First-principles data

monoclinic HfO2(-111) after fluorination to a coverage of 18.3 F/nm², recoil ejection of HfF from the surface, HfF kicked as a whole normal to and out of the surface, 4 Hf-O and 4 Hf-F bonds to the surface, Hf lying 2.02 Å below the top atom, 1.31 nm² lateral cell, 0 K by r2SCAN meta-GGA → average Bader charge on the bonded O neighbours prior to recoil -1.30 e
initially bare monoclinic ZrO2(-111), then modified (O replaced by 2 Br: 5.3 per nm²), recoil ejection of ZrBr2 from the surface, kick along the outward normal to the group ZrBr2 as a whole, which has 2 Zr-O and 2 Zr-Br bonds to the surface and whose Zr lies 1.93 Å below the highest atom, 1.33 nm² cell at 0 K by r2SCAN meta-GGA → average Bader charge on the bonded O neighbours prior to recoil -1.29 e